compound & space group & case & theory & remark & result \\
\hline
rhombohedral CuRu3Y2 & No. 166 & - & OFR2 & - & mean density of states in a window of roughly ±0.2 eV centred on EF 1.018 states/eV per atom \\
orthorhombic FeB4 & No. 71 & - & LDA & - & mean density of states in a window of roughly ±0.2 eV centred on EF 0.200 states/eV per atom \\
cubic GeSb & No. 225 & - & PBEsol & - & mean density of states in a window of roughly ±0.2 eV centred on EF 0.488 states/eV per atom; orientationally averaged unscreened plasma frequency 11.12 eV; ⟨ρλ⟩ (orientational average) 6.161 10⁻¹⁶ Ω m² \\
Heusler GaMnRu2 & - & - & r²SCAN+SOC & not the ground state & mean density of states in a window of roughly ±0.2 eV centred on EF 0.432 states/eV per atom; maximum site-projected spin moment 3.042 μB; maximum on-site orbital magnetic moment (absolute value) 0.033 μB \\
tetragonal MoAs & No. 129 & - & HISS & - & mean density of states in a window of roughly ±0.2 eV centred on EF 0.360 states/eV per atom; average band velocity magnitude at EF 7.102 10⁵ m/s \\
PbSn2ZnTe4 & C2/m & on the lattice of CdSn2ZnTe4 & HSE06 & - & mean density of states in a window of roughly ±0.2 eV centred on EF 0.074 states/eV per atom \\
trigonal AlGa3NAs3 & No. 156 & - & HSE06 & - & mean density of states in a window of roughly ±0.2 eV centred on EF 0.039 states/eV per atom \\
tetragonal CuNiY2C & No. 123 & - & PBEsol & - & mean density of states in a window of roughly ±0.2 eV centred on EF 0.614 states/eV per atom; modulus of rigidity (Hill average) 53.27 GPa; Young's modulus (Voigt–Reuss–Hill average) 138.0 GPa; second-order elastic constant C11 214.4 GPa; second-order elastic constant C12 40.85 GPa; second-order elastic constant C13 54.02 GPa \\
tetragonal Al2PbMn & No. 139 & - & HSE06 & - & mean density of states in a window of roughly ±0.2 eV centred on EF 0.392 states/eV per atom; DOS spin polarization near EF -7.66 %; maximum site-projected spin moment 4.422 μB \\
tetragonal AuTa2Si & No. 123 & - & LDA & - & mean density of states in a window of roughly ±0.2 eV centred on EF 0.495 states/eV per atom; average band velocity magnitude at EF 4.609 10⁵ m/s \\
hexagonal Ni2Ge & No. 194 & +1% biaxial strain in the (11-20) plane & r2SCAN & - & mean density of states in a window of roughly ±0.2 eV centred on EF 0.594 states/eV per atom; E(ε) − E(0) 1.749 meV atom⁻¹; average in-plane stress (tensile positive) 2.178 GPa \\
Ti3Zr3Au2 & R32 & on the lattice of Ti3Nb3Au2 & HSE06 & - & mean density of states in a window of roughly ±0.2 eV centred on EF 0.537 states/eV per atom \\
rhombohedral Al4N3As & No. 166 & - & r²SCAN+rVV10 & - & mean density of states in a window of roughly ±0.2 eV centred on EF 0.133 states/eV per atom \\
trigonal WZrTa2C2 & No. 156 & - & r2SCAN & - & mean density of states in a window of roughly ±0.2 eV centred on EF 0.194 states/eV per atom; orientationally averaged unscreened plasma frequency 1.770 eV; ab-plane unscreened plasma frequency 1.947 eV; Drude plasma frequency for light polarized along c 1.348 eV; ⟨ρλ⟩ (orientational average) 55.84 10⁻¹⁶ Ω m²; basal-plane ρλ 47.04 10⁻¹⁶ Ω m² \\
tetragonal Ru2YGeSi & No. 107 & +1% biaxial strain in the (001) plane & HSE12+SOC & doubtful: the average over energy may be far from the value at the Fermi level itself, and can even change the other way & mean density of states in a window of roughly ±0.2 eV centred on EF 0.320 states/eV per atom \\
orthorhombic Al4Rh3Cu & No. 47 & - & PBEsol & - & mean density of states in a window of roughly ±0.2 eV centred on EF 0.385 states/eV per atom; modulus of rigidity (Hill average) 60.23 GPa; Young's modulus (Voigt–Reuss–Hill average) 163.4 GPa; Poisson's ratio (Voigt–Reuss–Hill average) 0.356; longitudinal sound speed in the polycrystalline material 5.958 km/s; transverse wave speed cT in a polycrystalline solid 2.815 km/s \\